Computed values

According to HSE06 (relaxed in HSE06) + transition-state theory with r2SCAN prefactors, an O vacancy in amorphous In-Ga-Zn oxide (In:Ga:Zn = 1:1:2) (162-atom sample no. 7) (remark: a learned potential made the glass; not checked against measurements; corrected for the glass's own relaxation) has an E_a(D) of the defect (q = +2, 100–400 °C) of 1.45 eV and a base-10 logarithm of the diffusivity prefactor D_0 in cm²/s in the +2 charge state, 100–400 °C of -1.5.
At the r2SCAN + transition-state theory level, H_i in a-Ga2O3 (180-atom sample no. 7) (remark: a learned potential made the glass; the activation energy is too high, to judge by measurements) shows an E_a(D) of the defect (q = +1, 100–400 °C) of 1.10 eV and a base-10 logarithm of the diffusivity prefactor D_0 in cm²/s in the +1 charge state, 100–400 °C of -2.2.
According to r2SCAN + transition-state theory, an O vacancy in amorphous InGaZnO4 (mean over samples) (remark: a learned potential made the glass; not checked against measurements) has an E_a(D) of the defect (q = +2, 100–400 °C) of 1.31 eV.
According to r2SCAN + transition-state theory, interstitial H in amorphous Ga-Zn oxide (Ga:Zn = 2:1) (168-atom sample no. 8) (remark: a learned potential made the glass; the activation energy is too high, to judge by measurements) has an E_a(D) of the defect (q = +1, 100–400 °C) of 1.21 eV and a base-10 logarithm of the diffusivity prefactor D_0 in cm²/s in the +1 charge state, 100–400 °C of -1.7.
At the HSE06 + transition-state theory with r2SCAN prefactors level, O vacancy in amorphous In–Zn–O with a cation ratio In:Zn of 5:1 (174-atom sample no. 7) (remark: a learned potential made the glass; not checked against measurements; the highest saddle's energy is only estimated; corrected for the glass's own relaxation) shows an E_a(D) of the defect (q = +2, 100–400 °C) of 0.93 eV and a base-10 logarithm of the diffusivity prefactor D_0 in cm²/s in the +2 charge state, 100–400 °C of -1.2.
At the DD-PBE0 + transition-state theory with r2SCAN prefactors level, amorphous gallium zinc oxide (Ga:Zn = 5:1 in atomic ratio) with interstitial hydrogen (174-atom sample no. 2) (remark: a learned potential made the glass; the activation energy is too high, to judge by measurements) shows an E_a(D) of the defect (q = +1, 100–400 °C) of 0.87 eV and a base-10 logarithm of the diffusivity prefactor D_0 in cm²/s in the +1 charge state, 100–400 °C of -2.6.
According to r2SCAN + transition-state theory, H_i defect in amorphous In-Ga-Zn oxide, cation ratio In:Ga:Zn = 2:2:1 (168-atom sample no. 3) (remark: a learned potential made the glass; the activation energy is too high, to judge by measurements) has an E_a(D) of the defect (q = +1, 100–400 °C) of 1.21 eV and a base-10 logarithm of the diffusivity prefactor D_0 in cm²/s in the +1 charge state, 100–400 °C of -1.8.
According to HISS + transition-state theory with r2SCAN prefactors, H_i defect in amorphous In-Ga-Zn oxide, cation ratio In:Ga:Zn = 5:1:3 (168-atom sample no. 4) (remark: a learned potential made the glass; the activation energy is too high, to judge by measurements) has an E_a(D) of the defect (q = +1, 100–400 °C) of 1.39 eV and a base-10 logarithm of the diffusivity prefactor D_0 in cm²/s in the +1 charge state, 100–400 °C of -2.0.
At the r2SCAN + transition-state theory level, an O vacancy in amorphous In-Ga-Zn oxide (In:Ga:Zn = 2:3:1) (174-atom sample no. 7) (remark: a learned potential made the glass; not checked against measurements; a lower path may be missing) shows an E_a(D) of the defect (q = +2, 100–400 °C) of 1.46 eV and a base-10 logarithm of the diffusivity prefactor D_0 in cm²/s in the +2 charge state, 100–400 °C of -1.2.
At the DD-PBE0 + transition-state theory with r2SCAN prefactors level, O vacancy in amorphous In–Zn–O with a cation ratio In:Zn of 1:1 (162-atom sample no. 6) (remark: a learned potential made the glass; not checked against measurements) shows an E_a(D) of the defect (q = +2, 100–400 °C) of 1.18 eV and a base-10 logarithm of the diffusivity prefactor D_0 in cm²/s in the +2 charge state, 100–400 °C of -2.6.
According to HSE06 + transition-state theory with r2SCAN prefactors, H_i defect in amorphous In-Ga-Sn oxide, cation ratio In:Ga:Sn = 4:1:1 (155-atom sample no. 1) (remark: a learned potential made the glass; the activation energy is too high, to judge by measurements) has an E_a(D) of the defect (q = +1, 100–400 °C) of 1.30 eV and a base-10 logarithm of the diffusivity prefactor D_0 in cm²/s in the +1 charge state, 100–400 °C of -1.9.
According to HSE06 (relaxed in HSE06) + transition-state theory with r2SCAN prefactors, O vacancy in amorphous In–Ga–O with a cation ratio In:Ga of 2:1 (mean over samples) (remark: a learned potential made the glass; not checked against measurements) has an E_a(D) of the defect (q = +2, 100–400 °C) of 1.31 eV.